Computed values

* TiAgGa2 (P4/mmm), on the lattice of ZrAgGa2: r2SCAN average nearest-neighbor distance 2.886 Å, mean distance d_avg of the 12 nearest atoms from the Ti site 2.917 Å
* In4N2PAs (I-4, #82), (001) plane strained biaxially by -1.5%: r2SCAN lattice constant a 5.446 Å, lattice constant c 10.96 Å, calculated density 6.061 g/cm3, average nearest-neighbor distance 2.283 Å, minimum first-shell distance around In 2.188 Å, longest In bond length in the first coordination shell 2.192 Å
* CdZn3Hg2S5Se (Cm), on the lattice of MgZn3Hg2S5Se: r2SCAN lowest Γ-point phonon frequency excluding acoustic modes (imaginary reported as negative) 10.24 cm-1
* AuZn5 (P-62m, #189), external pressure of 2.5 GPa: HSE06 (remark: without LO-TO splitting) highest Γ-point phonon frequency 210 cm-1